1. Hf<sub>3</sub>Pd<sub>4</sub> (space group R-3), neutral interstitial O atom, 28-atom cell, Hf-rich: PBEsol defect formation enthalpy ΔH<sub>f</sub> -3.17 eV
2. CoPt<sub>4</sub> (space group I4/mmm), neutral Pt-site vacancy (next to 12 Pt), 25-atom cell, Co-rich: LDA (remark: doubtful: it includes the strain energy of another functional's geometry) defect formation enthalpy ΔH<sub>f</sub> 1.44 eV
3. TaNb<sub>2</sub>WP<sub>4</sub> (space group Pmm2), neutral interstitial N atom, 32-atom cell, from the pure elements: PBEsol defect formation enthalpy ΔH<sub>f</sub> 1.51 eV
4. V<sub>2</sub>NbTa<sub>2</sub>C<sub>5</sub> (space group R-3m), neutral Nb-on-vanadium antisite defect, 40-atom cell, from the pure elements: r2SCAN+SOC defect formation enthalpy ΔH<sub>f</sub> -0.14 eV
5. CsNa<sub>2</sub>CuS<sub>2</sub> (space group I4mm), neutral S-site vacancy (site 2 of 2), 30-atom cell, from the pure elements: MACE-MPA-0 (machine-learned potential) defect formation enthalpy ΔH<sub>f</sub> 3.63 eV
6. ordered CuGa<sub>0.5</sub>Al<sub>0.5</sub>O<sub>2</sub> (space group Pmma), neutral Cu-on-Ga antisite defect, 32-atom cell, from the pure elements: PBEsol defect formation enthalpy ΔH<sub>f</sub> 3.40 eV
7. BaRhAl6 (space group P4/mmm), neutral Rh interstitial, 32-atom cell, from the pure elements: WC (remark: doubtful: it includes the strain energy of another functional's geometry) defect formation enthalpy ΔH<sub>f</sub> -1.65 eV
8. Ca<sub>3</sub>Ir<sub>2</sub>B (space group C2/c), neutral Ca-site vacancy (3-fold site), 24-atom cell, from the pure elements: HSE06 (remark: doubtful: it includes the strain energy of another functional's geometry) defect formation enthalpy ΔH<sub>f</sub> 2.06 eV
9. Zr2Zn3Ga3 (space group Pmmm), neutral Ga vacancy (next to 2 Ga, 6 Zn and 4 Zr), 32-atom cell, from the pure elements: PBEsol defect formation enthalpy ΔH<sub>f</sub> 2.20 eV
10. Cs2SrMgBi2 (space group P-4m2), neutral Bi interstitial, 24-atom cell, from the pure elements: MACE-MPA-0+D3(BJ) (machine-learned potential) defect formation enthalpy ΔH<sub>f</sub> 0.43 eV
11. tin sesquiselenide (space group Cc), neutral Sn-site vacancy (4-fold site), 30-atom cell, Se-rich: PBEsol defect formation enthalpy ΔH<sub>f</sub> 0.62 eV
12. ordered Cs<sub>0.5</sub>Rb<sub>0.5</sub>InO (space group Cm), neutral interstitial H atom, 36-atom cell, from the pure elements: r2SCAN+rVV10 (remark: doubtful: it includes the strain energy of another functional's geometry) defect formation enthalpy ΔH<sub>f</sub> 0.63 eV
13. MgFeRh<sub>4</sub>Al<sub>2</sub> (space group P4/mmm), neutral Fe-site vacancy, 32-atom cell, from the pure elements: MACE-MPA-0 (machine-learned potential) defect formation enthalpy ΔH<sub>f</sub> 1.43 eV
14. ordered Hf<sub>1.5</sub>Zr<sub>0.5</sub>N (space group P-3m1), neutral N self-interstitial, 36-atom cell, from the pure elements: SG4 (remark: doubtful: it includes the strain energy of another functional's geometry) defect formation enthalpy ΔH<sub>f</sub> -3.73 eV
15. TiTa<sub>2</sub>Fe<sub>3</sub> (space group P4/mmm), neutral Fe-site vacancy (14-fold site), 24-atom cell, from the pure elements: OFR2 (remark: doubtful: it includes the strain energy of another functional's geometry) defect formation enthalpy ΔH<sub>f</sub> 1.88 eV
16. Ba<sub>3</sub>Mn<sub>2</sub>CoO<sub>9</sub> (space group R3m), neutral O-site vacancy (site 1 of 3), 30-atom cell, from the pure elements: vdW-DF-C09 (remark: doubtful: it includes the strain energy of another functional's geometry) defect formation enthalpy ΔH<sub>f</sub> 3.41 eV